Relaxed structures from a DFT study of Ge on P's site in Ga3AlP4 (P-43m)

They can include metastable forms and reference structures, such as a clean host or a free molecule. Learned potentials proposed many of the starting structures, and made any amorphous part.

A periodic cell (Al6Ga18GeP23, charge +3), relaxed in HSE06 with forces of up to 0.16 eV/Å left:
48
Lattice="-5.4595 -5.4595 5.4595 -5.4595 5.4595 5.4595 -5.4595 0 -10.9189" pbc="T T T"
P -6.762 -1.221 -9.463
P -6.98 1.386 -6.669
Ga -7.931 -2.454 -5.72
Al -10.935 0.012 -5.423
Al -5.499 0.088 -5.405
Ga -8.29 2.754 -5.363
P -12.255 -1.402 -4.083
P -6.813 -1.351 -4.047
P -9.604 1.37 -4.048
Ge -10.059 -4.762 -3.549
Ga -2.704 -0.006 -2.755
Ga -8.225 0.016 -2.72
Ga -10.931 2.72 -2.721
Ga -11.08 -2.745 -2.546
P -6.78 -4.042 -1.356
P -9.547 -1.388 -1.372
P -4.078 -1.321 -1.382
P -12.28 1.331 -1.356
P -6.817 1.376 -1.404
P -9.638 4.242 -1.441
Ga -8.185 -2.706 0.013
Al -10.852 0.016 -0.005
Al -5.47 0.006 -0.019
Ga -8.086 2.763 -0.01
P -12.167 -1.445 1.303
P -9.518 1.42 1.32
P -4.093 1.365 1.307
P -6.769 4.143 1.344
P -9.501 -4.097 1.361
P -6.811 -1.345 1.351
Ga -10.836 -2.766 2.744
Ga -5.453 -2.725 2.681
Ga -8.167 0.029 2.706
Ga -10.854 2.737 2.714
Ga -5.452 2.689 2.662
Ga -2.795 0.094 2.772
Ga -13.263 -0.22 2.855
P -6.811 -4.051 4.076
P -9.522 -1.338 4.078
P -4.153 -1.35 4.089
P -6.789 1.379 4.089
Al -5.562 5.243 5.137
Ga -8.176 2.751 5.381
Ga -8.187 -2.703 5.457
Al -10.839 0.032 5.456
P -9.495 1.416 6.819
Ga -8.162 0.003 8.133
P -9.488 -1.437 9.448

A periodic cell (Al6Ga18GeP23, charge +1), relaxed in HSE06 with forces of up to 0.16 eV/Å left:
48
Lattice="-5.4595 -5.4595 5.4595 -5.4595 5.4595 5.4595 -5.4595 0 -10.9189" pbc="T T T"
P -6.825 -1.364 -9.546
P -6.858 1.368 -6.787
Ga -7.901 -2.493 -5.711
Al -5.438 0.024 -5.481
Al -10.939 0.01 -5.419
Ga -8.209 2.743 -5.431
P -9.558 1.364 -4.083
P -4.085 1.353 -4.108
P -6.796 -1.357 -4.045
Ge -9.753 -4.283 -3.909
Ga -2.737 -0.019 -2.764
Ga -8.209 0.017 -2.708
Ga -5.427 2.706 -2.729
Ga -10.887 2.752 -2.748
Ga -10.98 -2.641 -2.648
P -4.082 -1.354 -1.363
P -12.249 1.315 -1.38
P -6.81 1.36 -1.374
P -9.536 4.117 -1.381
P -9.549 -1.333 -1.324
Ga -8.183 -2.732 0.002
Al -5.465 -0.014 -0.009
Ga -8.158 2.729 -0.003
Al -10.879 0.008 0.055
P -4.1 1.339 1.349
P -12.235 -1.396 1.367
P -6.825 -1.361 1.363
P -9.521 1.379 1.379
P -6.803 4.089 1.359
Ga -5.488 -2.752 2.704
Ga -8.176 -0.007 2.746
Ga -2.721 0.019 2.722
Ga -5.457 2.697 2.707
Ga -13.474 -0.002 2.761
Ga -10.868 2.708 2.76
P -6.873 -4.092 4.048
P -9.543 -1.378 4.1
P -4.146 -1.381 4.11
P -12.221 1.375 4.147
P -6.808 1.359 4.102
P -4.098 4.056 4.061
Al -5.529 5.407 5.308
Ga -8.189 2.723 5.449
Ga -8.187 -2.737 5.47
Al -10.882 -0.013 5.479
P -6.851 -1.345 6.843
P -9.55 1.383 6.828
Ga -8.231 0 8.174

A periodic cell (Al6Ga18GeP23, charge +2, net moment 3 μB), relaxed in DD-RSH-CAM with forces of up to 0.11 eV/Å left:
48
Lattice="-5.4595 -5.4595 5.4595 -5.4595 5.4595 5.4595 -5.4595 0 -10.9189" pbc="T T T"
P -6.842 -1.386 -9.527
P -6.836 1.334 -6.801
Ga -8.038 -2.593 -5.595
Al -10.917 0.02 -5.458
Al -5.435 0.016 -5.448
Ga -8.201 2.723 -5.44
Ge -9.546 -4.1 -4.089
P -6.79 -1.35 -4.066
P -9.548 1.35 -4.096
Ga -8.172 0.022 -2.727
Ga -2.737 -0.018 -2.742
Ga -10.89 2.722 -2.748
Ga -5.433 2.717 -2.708
Ga -11.052 -2.593 -2.592
P -14.988 -1.379 -1.378
P -4.088 -1.355 -1.355
P -12.251 1.338 -1.379
P -6.806 1.363 -1.361
P -6.785 -4.071 -1.337
P -9.512 -1.35 -1.344
P -9.573 4.08 -1.34
Ga -8.172 -2.732 0.026
Al -10.894 0.015 0.015
Al -5.457 -0.005 -0.002
Ga -8.154 2.716 0.014
P -12.244 -1.384 1.336
P -9.544 -4.092 1.366
P -6.812 -1.355 1.362
P -9.534 1.362 1.367
P -4.102 1.36 1.358
P -6.811 4.106 1.364
Ga -5.459 -2.734 2.706
Ga -8.175 -0.005 2.733
Ga -2.739 0.012 2.715
Ga -10.874 2.725 2.733
Ga -5.474 2.714 2.716
Ga -13.495 -0.13 2.867
P -6.838 -4.07 4.076
P -9.548 -1.355 4.096
P -4.127 -1.354 4.087
P -6.815 1.362 4.099
Al -5.604 5.324 5.32
Ga -8.194 2.713 5.44
Ga -8.213 -2.735 5.458
Al -10.896 -0.017 5.471
P -6.835 -1.349 6.792
P -9.555 1.366 6.816
Ga -8.2 0.016 8.181

A periodic cell (Al6Ga18GeP23, charge +1, net moment 2 μB), relaxed in DD-RSH-CAM:
48
Lattice="-5.4595 -5.4595 5.4595 -5.4595 5.4595 5.4595 -5.4595 0 -10.9189" pbc="T T T"
P -6.843 -1.372 -9.532
P -6.88 1.351 -6.775
Ga -8.055 -2.71 -5.555
Al -5.457 0.02 -5.459
Ga -8.219 2.727 -5.435
Ge -9.559 -4.025 -4.074
P -6.797 -1.355 -4.094
P -9.558 1.346 -4.101
Ga -10.889 2.727 -2.76
Ga -11.046 -2.705 -2.653
Ga -8.189 -0.007 -2.736
Ga -2.734 -0.007 -2.744
Ga -5.441 2.714 -2.724
P -9.552 -1.369 -1.366
P -4.089 -1.352 -1.36
P -12.222 1.342 -1.412
P -6.819 1.357 -1.372
P -9.57 4.109 -1.367
P -6.796 -4.064 -1.349
Ga -8.188 -2.718 0.006
Al -10.891 0.007 -0.007
Al -5.459 0.005 -0.005
Ga -8.173 2.725 -0.005
P -12.241 -1.386 1.33
P -9.547 -4.095 1.353
P -6.82 -1.347 1.356
P -9.55 1.37 1.358
P -4.1 1.361 1.359
P -6.817 4.101 1.358
Ga -5.462 -2.717 2.713
Ga -8.188 0.005 2.726
Ga -2.75 0.005 2.736
Ga -10.89 2.743 2.726
Ga -5.47 2.719 2.72
Ga -13.503 -0.098 2.809
P -6.839 -4.064 4.08
P -9.561 -1.353 4.092
P -4.108 -1.377 4.108
P -6.818 1.359 4.1
Ga -8.195 2.72 5.449
Al -5.583 5.363 5.352
Ga -8.211 -2.718 5.46
Al -10.91 -0.004 5.464
Al -5.466 -0.006 5.466
P -6.852 -1.348 6.816
P -9.567 1.373 6.818
Ga -8.199 0.02 8.176
P -9.545 -1.361 9.547

A periodic cell (Al6Ga18GeP23, net moment 1 μB), relaxed in DD-RSH-CAM:
48
Lattice="-5.4595 -5.4595 5.4595 -5.4595 5.4595 5.4595 -5.4595 0 -10.9189" pbc="T T T"
P -6.835 1.363 -6.797
Ga -8.147 -2.69 -5.531
Al -10.908 0.003 -5.457
Al -5.435 0.007 -5.463
Ga -8.178 2.719 -5.433
P -6.796 -1.347 -4.106
P -9.546 1.356 -4.095
P -12.286 4.082 -4.071
Ge -9.483 -4.042 -4.045
Ga -11.001 -2.702 -2.717
Ga -5.456 -2.728 -2.731
Ga -13.647 0.031 -2.725
Ga -8.179 -0.011 -2.732
Ga -2.718 -0.011 -2.734
Ga -10.884 2.718 -2.725
Ga -5.43 2.703 -2.726
P -14.988 -1.361 -1.353
P -9.556 -1.361 -1.362
P -4.091 -1.36 -1.359
P -12.246 1.364 -1.38
P -6.81 1.352 -1.359
P -9.54 4.062 -1.326
Ga -8.179 -2.73 -0.012
Al -10.912 -0.001 0.007
Al -5.451 0.002 0.002
Ga -8.178 2.702 0.022
P -9.53 -4.102 1.356
P -12.232 -1.401 1.365
P -6.82 -1.353 1.356
P -9.555 1.35 1.376
P -4.089 1.372 1.352
P -6.805 4.091 1.366
Ga -5.451 -2.709 2.721
Ga -8.185 -0.003 2.736
Ga -2.726 0.026 2.726
Ga -5.45 2.727 2.732
Ga -13.609 -0.093 2.753
P -6.82 -4.072 4.095
P -9.554 -1.359 4.1
P -4.093 -1.329 4.068
P -12.269 1.355 4.099
P -6.81 1.363 4.101
Al -5.539 5.384 5.401
Ga -8.191 -2.709 5.465
Al -10.912 0.001 5.463
Ga -8.189 2.722 5.458
P -6.848 -1.322 6.818
P -9.566 1.368 6.825

A periodic cell (Al6Ga18GeP23, charge -1), relaxed in DD-RSH-CAM:
48
Lattice="-5.4595 -5.4595 5.4595 -5.4595 5.4595 5.4595 -5.4595 0 -10.9189" pbc="T T T"
P -6.83 1.378 -6.815
Ga -8.18 -2.71 -5.468
Al -10.913 -0.003 -5.462
Al -5.452 0.012 -5.478
Ga -8.191 2.729 -5.455
Ge -9.567 -4.109 -4.111
P -6.797 -1.334 -4.108
P -9.554 1.361 -4.101
Ga -2.736 -0.001 -2.752
Ga -10.918 -2.709 -2.723
Ga -5.473 -2.723 -2.728
Ga -13.65 0.014 -2.716
Ga -8.189 -0.007 -2.733
Ga -10.907 2.73 -2.738
Ga -5.445 2.718 -2.739
P -4.097 -1.363 -1.366
P -12.261 1.379 -1.372
P -6.817 1.359 -1.364
P -9.565 -1.331 -1.337
P -9.546 4.077 -1.342
Ga -8.182 -2.718 -0.014
Al -10.93 0.013 0.014
Al -5.457 -0.002 -0.01
Ga -8.197 2.711 0.008
P -9.546 -4.096 1.342
P -4.089 1.358 1.332
P -12.262 -1.38 1.372
P -6.817 -1.354 1.361
P -9.564 1.36 1.381
P -6.819 4.084 1.356
Ga -5.455 -2.718 2.738
Ga -13.639 -0.01 2.741
Ga -8.191 -0.002 2.733
Ga -2.716 0.016 2.711
Ga -5.449 2.708 2.711
P -6.838 -4.105 4.068
P -9.554 -1.365 4.101
P -4.083 -1.331 4.074
P -12.26 1.355 4.119
P -6.819 1.357 4.095
P -4.104 4.072 4.072
Al -5.49 5.422 5.42
Ga -8.169 -2.723 5.456
Al -10.914 -0.002 5.47
Ga -8.203 2.712 5.462
P -6.834 -1.333 6.828
P -9.569 1.357 6.832
P -6.839 4.074 6.807

A periodic cell (Al6Ga18GeP23, charge +3), relaxed in DD-RSH-CAM with forces of up to 0.15 eV/Å left:
48
Lattice="-5.4595 -5.4595 5.4595 -5.4595 5.4595 5.4595 -5.4595 0 -10.9189" pbc="T T T"
P -6.734 -1.18 -9.453
P -7.005 1.389 -6.639
Ga -7.965 -2.478 -5.687
Al -10.937 0.012 -5.42
Al -5.51 0.098 -5.404
Ga -8.308 2.771 -5.34
P -12.244 -1.408 -4.081
P -6.809 -1.346 -4.051
P -9.623 1.371 -4.039
Ge -10.144 -4.892 -3.514
Ga -2.698 0.004 -2.762
Ga -8.229 0.013 -2.726
Ga -10.946 2.72 -2.703
Ga -11.094 -2.772 -2.534
P -9.648 4.287 -1.466
P -9.555 -1.4 -1.382
P -4.076 -1.315 -1.392
P -6.817 1.376 -1.411
P -6.753 -4.034 -1.34
P -12.289 1.328 -1.334
Ga -8.184 -2.706 0.009
Al -10.841 0.016 -0.016
Al -5.471 0.005 -0.036
Ga -8.077 2.773 -0.014
P -9.503 -4.102 1.349
P -12.153 -1.438 1.293
P -6.804 -1.34 1.341
P -9.516 1.424 1.304
P -4.097 1.351 1.291
P -6.755 4.155 1.336
Ga -5.448 2.683 2.647
Ga -10.827 -2.764 2.737
Ga -5.453 -2.722 2.681
Ga -8.16 0.036 2.704
Ga -10.851 2.739 2.706
Ga -2.809 0.102 2.784
Ga -13.216 -0.224 2.876
P -6.809 -4.053 4.072
P -9.52 -1.331 4.077
P -4.16 -1.348 4.098
P -6.782 1.385 4.093
Al -5.555 5.233 5.096
Ga -8.174 2.766 5.379
Ga -8.182 -2.705 5.459
Al -10.821 0.047 5.46
P -9.478 1.424 6.827
Ga -8.152 0.003 8.135
P -9.486 -1.447 9.432

A periodic cell (Al6Ga18GeP23, charge +1), relaxed in DD-RSH-CAM with forces of up to 0.14 eV/Å left:
48
Lattice="-5.4595 -5.4595 5.4595 -5.4595 5.4595 5.4595 -5.4595 0 -10.9189" pbc="T T T"
P -6.826 -1.365 -9.546
Ga -8.186 0.007 -8.189
P -6.864 1.362 -6.782
Ga -7.922 -2.536 -5.668
Al -5.444 0.024 -5.483
Al -10.941 0.008 -5.418
Ga -8.213 2.745 -5.43
P -4.089 1.349 -4.114
P -9.561 1.359 -4.087
P -6.79 -1.353 -4.045
Ge -9.741 -4.258 -3.942
Ga -2.738 -0.019 -2.767
Ga -8.206 0.017 -2.71
Ga -10.888 2.749 -2.749
Ga -5.425 2.705 -2.727
Ga -10.985 -2.643 -2.647
P -4.08 -1.349 -1.359
P -12.242 1.31 -1.374
P -6.808 1.36 -1.371
P -9.541 4.137 -1.395
P -9.548 -1.335 -1.327
Ga -8.183 -2.731 0.003
Al -5.466 -0.014 -0.01
Ga -8.16 2.741 -0.013
Al -10.872 0.006 0.05
P -4.103 1.33 1.349
P -12.225 -1.396 1.358
P -6.822 -1.357 1.362
P -9.523 1.385 1.37
P -6.8 4.093 1.355
Ga -5.488 -2.751 2.709
Ga -13.455 0.012 2.748
Ga -8.177 -0.003 2.743
Ga -5.458 2.693 2.705
Ga -10.864 2.716 2.761
P -6.874 -4.095 4.05
P -9.545 -1.373 4.103
P -4.148 -1.393 4.13
P -6.807 1.356 4.105
P -4.103 4.056 4.06
P -12.212 1.38 4.153
Al -5.533 5.402 5.308
Ga -8.188 2.723 5.449
Ga -8.188 -2.74 5.472
Al -10.879 -0.012 5.481
P -6.854 -1.342 6.841
P -9.551 1.383 6.828
Ga -8.229 0.003 8.18
